Mg2PbGeAs4 in I-4, No. 82
functional: PBEsol
remark: doubtful: the gap is so narrow that the bands may be inverted
average electron effective mass: 0.03 m₀

Ca3SSe2 in Immm, No. 71
functional: LDA
remark: doubtful
average electron effective mass: 0.37 m₀

Ag3VS2Se2 in Cmm2, No. 35
functional: r2SCAN+D3(BJ)
remark: doubtful
average electron effective mass: 4.22 m₀

ordered GaP0.4As0.6 in Imm2, No. 44
functional: vdW-DF-C09
average electron effective mass: 0.06 m₀